| Crystal | Space group | System | Theory | Remark | Result |
|---|---|---|---|---|---|
| K2NiF4-type SnBa2O4 | - | uniaxial strain ε = +1% along [110] | HSE06 | - | theoretical lowest direct bandgap 4.678 eV |
| Zr2Hf | P6/mmm, no. 191 | (0001) in-plane biaxial strain of -1.5% | HSE03 | - | N(E) within ~0.2 eV of EF 0.563 states/eV per atom; average electron speed at the Fermi level 3.929 10⁵ m/s; energy relative to the unstrained structure 7.905 meV atom⁻¹; avg. in-plane stress (+ = tension) -3.857 GPa |
| B2 PdMn | Pm-3m, no. 221 | (001) in-plane biaxial strain of -2.4% | HSE06 | not the ground state; doubtful | energy relative to the unstrained structure -10.56 meV atom⁻¹ |
| SnGeSi4 | Imm2, no. 44 | pressurized to 0.5 GPa | HSE06 | - | theoretical lowest direct bandgap 0.884 eV |
| RuPt5 | C2/m | - | PET-MAD-S 1.6 (machine-learned potential) | - | formation energy per atom 0.02 eV/atom |
| Zn2Hg2CdS5 | R3m, no. 160 | - | vdW-DF | - | electron effective mass m* 0.07 m_0 |
| InPdPt | C2/m, no. 12 | - | v2-sregTM | - | N(E) within ~0.2 eV of EF 0.322 states/eV per atom |
| ScAgSO5 | C2/c, no. 15 | - | r2SCAN | - | static relative permittivity 16.1 |
| Bi2HgZnAs2 | Pm, no. 6 | - | PBEsol | - | N(E) within ~0.2 eV of EF 0.399 states/eV per atom |
| SiSn | I213 | - | r2SCAN | doubtful | ρ(300 K) 404.3 micro-ohm cm |
| Sc2GeTe | R-3m, no. 166 | - | revTPSS | - | average volume per atom 22.5 Å³ per atom |
| TiZrZn2 | Fm-3m | - | HSE06 | - | N(E) within ~0.2 eV of EF 0.247 states/eV per atom; Voigt–Reuss–Hill shear modulus 54.97 GPa; polycrystalline Young's modulus (Hill) 142.2 GPa; elastic stiffness coefficient c11 149.5 GPa; elastic stiffness coefficient c12 97.22 GPa; elastic stiffness coefficient c44 89.97 GPa |
| Zn4SSe2Te | I-42m | -3% uniaxial strain along [001] | r2SCAN+rVV10+SOC | - | average volume per atom 22.7 Å³ per atom |
| Sn2SiS3Se3 | P3m1, no. 156 | - | HSE06+D3(BJ) | - | formation energy per atom -0.49 eV/atom |
| SnCdLi2Br6 | R3, no. 146 | (10-10) in-plane biaxial strain of +0.75% | HSE06 | - | theoretical band gap Eg 3.27 eV |
| SrPt6B2 | P6/mmm | - | HSE12s | - | theoretical band gap Eg 0.00 eV |